Within TASK on r²SCAN geometries, hexagonal SiC (4H, P6₃mc) with 1.3×10²¹ V atoms/cm³ occupying 2.78% of the C positions (periodic array of neutral dopants, site beside 4 Si (hexagonal), at the undoped r2SCAN lattice, site symmetry m, no spin-orbit coupling) (remark: not checked against measurements; another form is close in energy, and other methods may prefer it) is found to have a mean energy of the majority-spin V d level in the conduction band relative to the VBM of 3.63 eV, a minimum energy of the spin-majority V d level in the CB, measured from the valence band maximum of 3.19 eV, an E_top(majority-spin V d, CB) − E_VBM of 4.29 eV, a filling fraction of the majority-spin V d state in the conduction band of 0.0 % and a share on V of the majority-spin V d level in the conduction band of 51 %.
C_O defect near the interface between amorphous HfO2 and the amorphous InGaZnO4 beneath it (1.0 Å into the amorphous InGaZnO4 from interface 2) was studied in HISS (remark: one site in one model; one charge is only metastable; includes a wider rearrangement of the stack; the same calculation in HSE06 missed its lab check), where its (+4/+3) charge transition level above the VBM of amorphous InGaZnO4 equals 5.16 eV.
A Ga atom (bonded to 4 O at 1.81 to 1.90 Å) in amorphous oxide of In and Ga in the atomic ratio 1:5 (defect-free, quenched sample 5) was studied in r2SCAN meta-GGA (remark: such values missed their lab check; a learned potential made the glass), where its C_Q(⁷¹Ga) equals -10.1 MHz and its quadrupolar asymmetry equals 0.06.
the aqueous complexation reaction Ru(H2PO4)2(H2O)4⁺ + H2PO4⁻ = Ru(H2PO4)3(H2O)3⁰ + H2O (ligand, in any protonation state: phosphate) was studied in PBE0-D3(BJ)/SMD//B3LYP-D4 with no outer waters (remark: the same calculation in ωB97M-V/SMD missed its lab check; the method's mean absolute error on like measurements is 10.0 log units), where its binding constant expressed as log10 K at 25 °C equals 8.1.
Within DD-r²SCAN, Rh on Ti's site in rutile TiO2 (P42/mnm) (net spin 2 μB at charge +1 and 1 μB at charge 0, in a metastable form at charge +1 and 0) (remark: depends on the cell's size; such barriers missed their lab check, and real ones can be far lower) is found to have a classical electron trapping barrier from configuration-coordinate potential energy curves, defect charge +1 before capture of 1.24 eV and a ΔE_b for e⁻ capture (Marcus), initial charge state +1 of 1.32 eV.
Within r²SCAN+rVV10, the band of the bend of OH bonded to Si (mixed with the Si-O stretch of O bonded to Hf and Si; the lower in wavenumber of 2 such; one mode per cell) at the reacting site after the step Hf-O-H* + SiH(NMe2)3 → Hf-O-SiH(NMe2)2* + HNMe2 (earlier: HfCl4 binds at O-H and loses Cl as HCl, then H2O replaces the grafted group's Cl with OH, releasing HCl (three times)) on hydroxylated α-cristobalite SiO2(101) (single silanols, 4.9 OH/nm²) (1.6 nm² cell) (remark: the product may have lower forms) is found to have a share of the assigned vibration in the band of 37 %.
Within rev-vdW-DF2, the boron atom adsorbed on the (100) surface of rhodium (1.7 B atoms/nm², most stable site) is found to have a B local vibrational mode (LVM) frequency, lowest of three, host frozen of 308 1/cm, a second lowest of the three B normal-mode frequencies in a rigid host of 573 1/cm and a B vibrational frequency (highest of three modes, frozen lattice) of 574 1/cm.
A C atom (in C2H5Zn; bonded to 3 H and C) of the adsorbed product of the step N-H* + ZnEt2 → N-ZnEt* + C2H6 on TiN(111) with NH adsorbed at 100% of the lattice positions that the next N atoms would occupy (coverage 1.08 per nm²) was studied in RPBE ΔSCF on r²SCAN+rVV10 geometries (remark: its lab check passed, but had no case like this; an idealized termination; the product may have lower forms; the hole is probably overscreened in this small cell), where its C 1s core-level binding energy relative to E_F (calibrated against one experimental peak) equals 285.73 eV.
Within binary-encounter-Bethe (BEB) theory on G0W0 levels//ωB97X-D3(BJ), gaseous Co(tBu-dad) (name: (1,4-di-tert-butyl-1,4-diazabutadiene)cobalt) (remark: not checked against measurements; a ground state's spin is unsure) is found to have a total electron impact ionisation cross-section at 8 eV of 0.771 Å², a total electron impact ionisation cross-section at 10 eV of 1.81 Å², a total electron impact ionisation cross-section at 12 eV of 3.22 Å², a total electron impact ionisation cross-section at 15 eV of 7.14 Å², a total electron impact ionisation cross-section at 20 eV of 15.4 Å² and a total electron impact ionisation cross-section at 30 eV of 27.2 Å².
Pt on Zr's site in HfZrO4 (Cmmm) was studied in r2SCAN meta-GGA (remark: this charge state isn't settled), where its nearest-neighbor Pt-O distance (charge state -2) equals 2.07 angstrom and its off-centre displacement of the Pt atom at charge -2 equals 0.00 angstrom.
One impact of a neutral 25 eV Ar atom on bare Si(100), with buckled dimers (p(2×2)) (incident at 75° from the normal, on a line that passes 0.90 Å from Si at the top and 1.96 Å from Si 0.7 Å below the top, slab at 0 K, depths below the host's highest atom, negative above it) was studied in r²SCAN molecular dynamics (remark: one trajectory, not a mean), where its kinetic energy carried by the projectile 36.9 fs into the trajectory equals 24.66 eV, its kinetic energy carried by the projectile 42.9 fs into the trajectory equals 24.73 eV, its kinetic energy carried by the projectile 66.8 fs into the trajectory equals 24.24 eV, its kinetic energy carried by the projectile 86.7 fs into the trajectory equals 19.28 eV, its kinetic energy carried by the projectile 92.1 fs into the trajectory equals 18.89 eV and its kinetic energy carried by the projectile 125.5 fs into the trajectory equals 19.68 eV.
Within LAK on r²SCAN geometries, a Zn atom (bonded to 5 O; to 4 O without the defect; 2.47 Å from the defect) at interstitial H (charge -1; as a hydroxyl; nearest metals Zn at 2.5 Å, Zn at 2.5 Å, In at 2.7 Å, In at 2.9 Å and Zn at 3.0 Å) in amorphous oxide of In and Zn in the atomic ratio 1:2 (remark: such values missed their lab check; a learned potential made the glass; it may ionize in a larger cell; metals trap two of the electrons, and in HSE06 such forms are almost never as stable as charge +1; includes a lasting rearrangement of the glass; the sign means little, as η is near 1) is found to have an electric quadrupole interaction constant C_Q(⁶⁷Zn) of 9.6 MHz.
the aqueous cleavage of the In-O bond of In(OH)2(H2O)-OIn(OH)2(H2O) (a cluster model of In2O3) by Cl⁻ (3 further explicit waters, etchant at 1 mol/L, a path on which the metal first binds the new group) was studied in ωB97M-V/SMD//B3LYP-D4 (remark: this method missed its lab check; the metal has fewer neighbors than in many solids, so may react far more easily than its film; the metal may hold too few waters; ωB97M-V's barriers on metals are below measured ones; forms with a further bridge, which can be much lower, were left out), where its gas-phase electronic contribution to the activation free energy at 25 °C equals 15.6 kJ mol⁻¹, its ΔΔG‡_solv (continuum model, 25 °C) equals 17.8 kJ mol⁻¹, its zero-point energy contribution to the Gibbs free energy of activation at 25 °C equals 3.5 kJ mol⁻¹, its thermal enthalpy component of the free energy barrier at 25 °C equals -5.1 kJ mol⁻¹ and its activation entropy term −TΔS‡ at 25 °C equals 10.2 kJ mol⁻¹.
Within optB88-vdW//rev-vdW-DF2, Ir–ring bond cleavage in adsorbed Ir(cyclo[CCHCHCHCH]) on Ir(100), giving Ir* and cyclo[CCHCHCHCH]* (remark: this method puts whole depositions too far uphill; an adsorbate's ring lies on the surface, and has nearly left its metal) is found to have a ΔE of reaction with adsorbates at infinite separation of 0.17 eV.
Within PBEsol on HSE06 geometries, a copper–tin defect pair (Cu_i–Sn_Hf) in monoclinic hafnium dioxide (P2_1/c) (charge 0, spin 1/2, about C1 symmetry, nucleus: O with 1 Sn at 2.15 Å and 3 Hf at 2.15 to 2.23 Å, 2.15 Å from the atom with the most spin) (remark: this charge is never the stable one) is found to have an isotropic ¹⁷O hyperfine constant A_iso of -37.5 MHz, an electron–nuclear dipolar coupling constant T for ¹⁷O (A∥ = A_iso + 2T) of -7.24 MHz, a ¹⁷O quadrupolar coupling constant C_Q of -1.61 MHz and a spin-up minus spin-down electron count in the atom's Voronoi cell of 0.055 electrons.
A titanium–nitrogen defect pair (Ti_Mg–N_O) in periclase (magnesia) (charge +2, spin 1/2, about C2v symmetry, nucleus: O with 6 Mg at 2.05 to 2.11 Å, 3.05 Å from the atom with the most spin, mean of 4 alike) was studied in HSE06 hybrid DFT, where its isotropic ¹⁷O hyperfine constant A_iso equals -0.21 MHz, its electron–nuclear dipolar coupling constant T for ¹⁷O (A∥ = A_iso + 2T) equals -1.39 MHz, its ¹⁷O quadrupolar coupling constant C_Q equals 0.17 MHz, its η_EFG equals 0.60, its spin-up minus spin-down electron count in the atom's Voronoi cell equals 0.006 electrons and its net p-electron spin within the atom's projector augmented-wave sphere equals 0.005 electrons.
A surface Ga atom (bonded to 3 N, and to O of the adsorbate; 0.1 Å below the adsorbate-free surface's top heavy atom) beside adsorbed atomic O on clean GaN(10-10) slab (coverage 1.01 per nm²) was studied in r²SCAN ΔSCF on r²SCAN+rVV10 geometries (remark: its lab check passed, but had no case like this), where its XPS chemical shift of Ga 2p3/2 from the substrate component equals 0.45 eV, its Ga 2p3/2 CLS in the initial-state approximation, relative to the substrate peak equals 0.21 eV and its final-state relaxation term in BE(Ga 2p3/2) − BE(substrate Ga 2p3/2) equals 0.24 eV.
A hydrogen–sulfur defect pair (H_i–S_P) in 3C-gallium(III) phosphide (charge 0, atom: P with 4 Ga at 2.33 to 2.37 Å, 2.8 Å from the defect) was studied in r2SCAN meta-GGA, where its ground-state Bader charge of P equals -0.79 e and its shift in the QTAIM atomic charge of P from its value in the defect-free crystal equals 0.01 e.
An ordered monolayer of the amine C10H6F17N (R-NH2 → RNH2*, R = 1H,1H,2H,2H-perfluorodecyl) on clean Pd(111) (3.81 molecules per nm², 1 per cell) was studied in rev-vdW-DF2 (remark: this kind of calculation missed its lab check; r2SCAN+rVV10's magnetism here may be an artefact), where its SAM thickness (uncoated surface's top atom to molecules' top atom, H atoms excluded) equals 14.2 angstrom.
the gas-phase ion-pair formation e⁻ + CrO2(OEt)2 → CrO2(OEt)⁻ + OEt⁺ (rearranged) + e⁻ was studied in B2GP-PLYP-D3(BJ)//ωB97X-D3(BJ) (remark: not checked against measurements; the double hybrid and the other functionals disagree), where its E_th (thermochemical, 0 K) equals 8.52 eV.
Within LAK on r²SCAN geometries, an O atom (bonded to 1 In, 2 Ga and 1 Zn; 2.51 Å from the defect) at an O vacancy holding one H (charge -1; as H on metal; the missing O was bonded to 2 In, 1 Ga and 1 Zn; nearest metals In at 1.7 Å, Zn at 2.2 Å, Ga at 2.3 Å, In at 3.1 Å and Ga at 3.4 Å) in amorphous In-Ga-Zn oxide (In:Ga:Zn = 2:3:1) (remark: such values missed their lab check; a learned potential made the glass; it may ionize in a larger cell; metals trap two of the electrons, and in HSE06 such forms are almost never as stable as charge +1) is found to have a ¹⁷O C_Q of 2.06 MHz.
Within HSE06 hybrid DFT, the oxygen vacancy with added hydrogen near the interface between HfO2 and (001) silicon (6.5 Å into the amorphous HfO2 from interface 1, the upper (001) face of Si against HfO2) (remark: one site in one model; one charge is only metastable; the passivant doesn't stay bonded at the defect; its depth differs with its charge; this method missed its lab check) is found to have an ε(+2/+1) − E_VBM, Si of -0.93 eV.
Within r²SCAN+rVV10, the reaction O(surface) + 1/2 S2(g) → S(surface) + 1/2 O2(g) on initially bare rutile GeO2(110), after replacing 5.6 O per nm² by S (1.07 nm² cell) (remark: not checked against measurements; a rebuilt layer, which a real surface needn't reach; sensitive to the slab's thickness) is found to have an average reaction energy from zero to this coverage of 1.74 eV.
An O atom (bonded to 1 Ga and 2 Zn; 2.97 Å from the defect) at an O vacancy (charge +2; the missing O was bonded to 4 Zn; nearest metals Zn at 2.3 Å, Zn at 2.4 Å, Zn at 2.4 Å, Zn at 3.3 Å and Zn at 3.4 Å) in amorphous InGaZnO4 was studied in r2SCAN meta-GGA (remark: such values missed their lab check; a learned potential made the glass), where its ¹⁷O C_Q equals 4.67 MHz and its quadrupolar asymmetry equals 0.16.
The reaction B2H6(g) → BH3* + BH3(g) (dissociative adsorption) at the two atoms of one dimer (bare Ge and bare Ge) on otherwise H-covered Ge(001)-2×1, strained by +1.5% in its plane (2.64 nm² cell) was studied in r²SCAN+rVV10, where its ZPE(adsorbed state before reaction) − ZPE(separated reactants) equals 0.02 eV and its zero-point vibrational energy (ZPVE) correction to the reaction energy between separated reactants and separated products equals -0.19 eV.
Within DD-PBE0, an H-occupied O vacancy in amorphous Sn-Zn oxide with Sn:Zn = 1:1 (Fermi level at the conduction band minimum, against ½O2 and ½H2) (remark: a learned potential made the glass; not checked against measurements) is found to have a site-to-site variation (standard deviation) of ΔH_f for the defect with charge +1 of 0.54 eV.
Within r2SCAN meta-GGA, a mercury-for-titanium substitution in tetragonal strontium titanium oxide (I4/mcm) (net spin 1 μB at charge -1 and 0 μB at charge -2) (remark: one charge is never the lowest (negative U); the carrier changes its orbital on the way; depends on the cell's size; may include a distortion of the host itself; such barriers missed their lab check, and real ones can be far lower) is found to have a classical electron trapping barrier from configuration-coordinate potential energy curves, defect charge -1 before capture of 0.34 eV, a ΔE_b for e⁻ capture (Marcus), initial charge state -1 of 0.23 eV and a Marcus hole-capture barrier, q = -2 of 0.01 eV.
Within r²SCAN on HSE06 geometries, Ge on Si's site next to Mg on Si's site in beta-Si3N4 (P63/m) (charge -1, spin 1/2, about Cs symmetry) is found to have an integrated spin density summed over all Ge sites of 0.00 electrons, an integrated spin density summed over all Mg sites of 0.00 electrons, an integrated spin density summed over all N sites of 1.01 electrons and an integrated spin density summed over all Si sites of 0.00 electrons.
N2H4* → 2 NH2* on Mo(110) with 2.3 EtCp/nm² preadsorbed (1.75 nm² cell) was studied in r²SCAN+rVV10//rev-vdW-DF2 (remark: the same calculation in rev-vdW-DF2 missed its lab check on clean surfaces' barriers), where its E_a from the adsorbed reactant equals 0.35 eV and its reverse reaction barrier with respect to separately adsorbed products equals 3.37 eV.
the ScCl2(H2O)-NHSc(OH)2(H2O) cluster model of ScN in the second intermediate state of scandium–nitrogen bond scission by HF2⁻ in water (3 further explicit waters, etchant at 1 mol/L, a path on which the metal first binds the new group; at this point: with the bond whole and a new group other than water on the metal) was studied in ωB97M-V/SMD//B3LYP-D4, where its WBI(Sc–N_leaving) equals 0.42, its intrinsic atomic orbital (IAO) charge on the Sc center equals 1.19 e and its IAO-derived partial atomic charge on the N being displaced equals -1.00 e.
Within HSE06 on r²SCAN geometries, ZnSe:Cl (F-43m, [Cl] = 1.4×10²¹ cm⁻³, 6.25% of the Se sublattice) (periodic array of neutral dopants, at the undoped r2SCAN lattice, no spin-orbit coupling) (remark: not checked against measurements) is found to have a host-core-aligned shift of the valence band maximum (VBM) with doping of -0.140 eV, a VBM spectral weight of 93 %, a percentage contribution of chlorine to the valence band maximum (VBM) of 1.1 %, a doping-induced conduction band edge shift (aligned at the host cores) of -0.254 eV, a spectral weight retained by the conduction band edge of 98 % and a chlorine character of the conduction band edge of 2.7 %.
Within harmonic transition-state theory on rev-vdW-DF2, the reaction Ru(CH2CHCHCH2)(PhEt)* → Ru(cyclo[C(CHCH3)CHCHCHCHCH])(CH2CHCHCH2)* + H* on Ru(0001) precovered with 7.5 NH per nm² (1.59 nm² cell, PhEt: ethylbenzene) (remark: this method missed its lab check on clean surfaces' barriers; an adsorbate's ring lies on the surface, and has nearly left its metal; the layer has a lower arrangement that the search missed; may be too fast, as any rise to the separated fragments isn't counted) is found to have a decadic logarithm of the forward rate coefficient in s⁻¹ at 200 °C of 7.9, a decadic logarithm of the forward rate coefficient in s⁻¹ at 300 °C of 8.7 and a decadic logarithm of the forward rate coefficient in s⁻¹ at 400 °C of 9.3.